Simulation summary

NaBiTi₂O₆ (sodium bismuth titanate) in P4mm, no. 99 was studied in LDA, where its length of lattice vector a equals 5.383 angstrom, its c equals 4.033 angstrom, its density equals 6.021 g/cm3, its mean NN distance equals 1.953 angstrom, its distance from oxygen to the closest atom in its first coordination shell equals 1.765 angstrom and its maximum distance from O to its first-shell neighbors equals 1.935 angstrom. In the lab, Na0.5Bi0.5TiO3 (alloy, rhombohedral perovskite, R3c) shows a density of 6.01 g/cm³ (ceramic, X-ray density, powder XRD Rietveld).

Within r²SCAN, Al4NPAs2 in Cm (+1.5% biaxial strain in the (001) plane) is found to have a length of lattice vector a of 13.98 angstrom, a b of 3.812 angstrom, a c of 6.442 angstrom, a density of 3.330 g/cm3, a mean NN distance of 2.174 angstrom and a distance from phosphorus to the closest atom in its first coordination shell of 2.314 angstrom.